Relaxed structures from a DFT study of the reaction Ir(hfac)(CO)2* → Ir(CF3C(O)CC(CF3)O)(CO)2* + H* on Ir(111) precovered with 11.2 Al per nm²

They can include metastable forms and reference structures, such as a clean host or a free molecule. Learned potentials proposed many of the starting structures, and made any amorphous part.

A slab (Al18Ir150), relaxed in rev-vdW-DF2 with the first 100 atoms held:
168
Lattice="13.643 0 0 -6.8215 11.8152 0 0 0 30" pbc="T T F"
Ir 1.364 0.788 6
Ir 4.093 0.788 6
Ir 6.821 0.788 6
Ir 9.55 0.788 6
Ir 12.279 0.788 6
Ir 0 3.151 6
Ir 2.729 3.151 6
Ir 5.457 3.151 6
Ir 8.186 3.151 6
Ir 10.914 3.151 6
Ir -1.364 5.514 6
Ir 1.364 5.514 6
Ir 4.093 5.514 6
Ir 6.822 5.514 6
Ir 9.55 5.514 6
Ir -2.729 7.877 6
Ir 0 7.877 6
Ir 2.729 7.877 6
Ir 5.457 7.877 6
Ir 8.186 7.877 6
Ir -4.093 10.24 6
Ir -1.364 10.24 6
Ir 1.364 10.24 6
Ir 4.093 10.24 6
Ir 6.822 10.24 6
Ir 0 0 8.228
Ir 2.729 0 8.228
Ir 5.457 0 8.228
Ir 8.186 0 8.228
Ir 10.914 0 8.228
Ir -1.364 2.363 8.228
Ir 1.364 2.363 8.228
Ir 4.093 2.363 8.228
Ir 6.822 2.363 8.228
Ir 9.55 2.363 8.228
Ir -2.729 4.726 8.228
Ir 0 4.726 8.228
Ir 2.729 4.726 8.228
Ir 5.457 4.726 8.228
Ir 8.186 4.726 8.228
Ir -4.093 7.089 8.228
Ir -1.364 7.089 8.228
Ir 1.364 7.089 8.228
Ir 4.093 7.089 8.228
Ir 6.821 7.089 8.228
Ir -5.457 9.452 8.228
Ir -2.729 9.452 8.228
Ir 0 9.452 8.228
Ir 2.729 9.452 8.228
Ir 5.457 9.452 8.228
Ir 0 1.575 10.456
Ir 2.729 1.575 10.456
Ir 5.457 1.575 10.456
Ir 8.186 1.575 10.456
Ir 10.914 1.575 10.456
Ir -1.364 3.938 10.456
Ir 1.364 3.938 10.456
Ir 4.093 3.938 10.456
Ir 6.822 3.938 10.456
Ir 9.55 3.938 10.456
Ir -2.729 6.301 10.456
Ir 0 6.301 10.456
Ir 2.729 6.301 10.456
Ir 5.457 6.301 10.456
Ir 8.186 6.301 10.456
Ir -4.093 8.665 10.456
Ir -1.364 8.665 10.456
Ir 1.364 8.665 10.456
Ir 4.093 8.665 10.456
Ir 6.821 8.665 10.456
Ir -5.457 11.027 10.456
Ir -2.729 11.027 10.456
Ir 0 11.027 10.456
Ir 2.729 11.027 10.456
Ir 5.457 11.027 10.456
Ir 1.364 0.788 12.684
Ir 4.093 0.788 12.684
Ir 6.821 0.788 12.684
Ir 9.55 0.788 12.684
Ir 12.279 0.788 12.684
Ir 0 3.151 12.684
Ir 2.729 3.151 12.684
Ir 5.457 3.151 12.684
Ir 8.186 3.151 12.684
Ir 10.914 3.151 12.684
Ir -1.364 5.514 12.684
Ir 1.364 5.514 12.684
Ir 4.093 5.514 12.684
Ir 6.822 5.514 12.684
Ir 9.55 5.514 12.684
Ir -2.729 7.877 12.684
Ir 0 7.877 12.684
Ir 2.729 7.877 12.684
Ir 5.457 7.877 12.684
Ir 8.186 7.877 12.684
Ir -4.093 10.24 12.684
Ir -1.364 10.24 12.684
Ir 1.364 10.24 12.684
Ir 4.093 10.24 12.684
Ir 6.822 10.24 12.684
Ir 0.01 0.004 14.885
Ir 2.73 0.001 14.905
Ir 1.369 2.36 14.896
Ir 4.098 2.363 14.909
Ir 6.818 2.37 14.894
Ir 9.553 2.356 14.898
Ir 12.278 2.362 14.882
Ir -2.72 4.729 14.911
Ir 0.005 4.726 14.881
Ir 2.733 4.724 14.91
Ir 5.461 4.718 14.893
Ir 8.181 4.725 14.876
Ir -4.094 7.091 14.877
Ir -1.365 7.083 14.894
Ir 1.371 7.094 14.899
Ir 4.089 7.087 14.894
Ir 6.816 7.093 14.898
Ir 2.729 9.449 14.9
Ir 5.453 9.449 14.914
Ir -5.458 9.455 14.88
Ir -2.72 9.454 14.885
Ir 0.002 9.453 14.908
Ir -1.364 11.813 14.913
Ir 1.364 11.81 14.89
Ir 4.088 11.811 14.916
Ir -0.035 1.582 17.133
Ir 8.197 1.56 17.101
Ir 1.34 3.943 17.118
Ir 9.559 3.946 17.104
Ir -2.727 6.313 17.141
Ir -0.019 6.284 17.111
Ir 5.445 6.323 17.104
Ir 8.204 6.316 17.105
Ir -1.374 8.642 17.131
Ir -4.113 8.651 17.1
Ir -5.479 11.007 17.134
Ir 0.017 11.026 17.146
Ir 5.455 11.028 17.124
Ir 2.718 1.573 17.167
Ir 5.473 1.576 17.189
Ir 10.91 1.598 17.165
Ir -1.358 3.94 17.169
Ir 4.096 3.956 17.201
Ir 6.852 3.961 17.2
Ir 2.723 6.317 17.168
Ir 1.376 8.67 17.174
Ir 4.091 8.666 17.181
Ir 6.835 8.655 17.176
Ir -2.743 11.002 17.179
Ir 2.728 11.027 17.186
Al -1.347 5.641 19.148
Al 6.709 11.769 19.139
Al 9.472 0.818 19.191
Al 1.167 2.438 19.158
Al 4.085 2.357 19.221
Al 7.05 2.373 19.188
Al 10.884 3.23 19.18
Al 2.617 4.754 19.202
Al 5.55 4.912 19.189
Al 8.569 4.957 19.174
Al 1.275 7.069 19.17
Al 5.455 7.794 19.19
Al 8.298 7.838 19.174
Al -2.78 9.091 19.173
Al 0.025 9.444 19.171
Al 4.166 10.277 19.187
Al -4.174 11.713 19.188
Al -1.334 11.752 19.205
